Crystal; Space group; System; Theory; Remark; Result; measured
B4C; Cm; (31-1) surface; r2SCAN meta-GGA; may be polar; E_surf 3.2 J m-2; -
CsBiO2; C2/c, no. 15; -; r2SCAN+rVV10; -; bulk modulus B0 27 GPa; -
Sc3Ir4Zn; Im-3m, no. 229; -; r2SCAN meta-GGA; -; formation energy from the elements -0.9 eV per atom; -
Al5As2PSe3; Pmm2, no. 25; -; r2SCAN meta-GGA; -; "ρ 3.54 g/cc; E_compound − E_competing phases 6 meV atom⁻¹; energy of cohesion 3.97 eV per atom"; -
Mn2CoB2; P4/mbm, no. 127; -; r2SCAN meta-GGA; -; volume 9 Å^3/atom; -
Ba2MgMoO6; Fm-3m; -; r2SCAN meta-GGA; -; volume 13 Å^3/atom; -
Fe3GaAl2; Pmmm, no. 47; -; r2SCAN+DMFT at 600 K with a fixed double counting; -; magnetic-ion contribution to the states at the poorer edge of the DMFT gap (0 if there is no gap or a wide band sets it) 0.00 %; -
SiSe (silicon monoselenide); Cmc21, no. 36; -; diffusion Monte Carlo on cohesion (with LDA's fixed nodes, against r2SCAN); -; cohesive energy correction ΔE_coh from diffusion quantum Monte Carlo 0.04 eV per atom; -
CdZnMnTe3; Imm2, no. 44; -; r2SCAN+rVV10; -; "modulus of rigidity 16 GPa; elastic modulus 42 GPa"; -
Cu2HgSiSeS3; Cm, no. 8; -; r2SCAN meta-GGA; -; formation energy from the elements -0.5 eV per atom; -
AlTaO4; Pbcn; -; r2SCAN meta-GGA; -; magnetic moment per atom 0.0 Bohr magnetons per atom; -
Fe5Ni3; Cmmm, no. 65; -; r2SCAN meta-GGA; -; magnetic moment per atom 2.1 Bohr magnetons per atom; Fe0.625Ni0.375 (alloy): saturation moment per atom = 1.914 μB (2 K, mean moment, mainly fcc)
Th2NiP2; P63/mmc, no. 194; (10-11)-oriented surface, treated as non-magnetic; r2SCAN meta-GGA; -; E_surf 1.5 J m-2; -
HfSi2O6; C2/c, no. 15; -; the RPA on the volume (on r2SCAN's orbitals); -; RPA equilibrium volume 12.56 Å^3/atom; -
Tb3Ni6Sn5; Immm, no. 71; -; r2SCAN meta-GGA; 4f levels left out; theoretical band gap 0.0 eV; -
ScNb2O6; P21/c; (11-1) surface; r2SCAN meta-GGA; -; E_surf 0.7 J m-2; -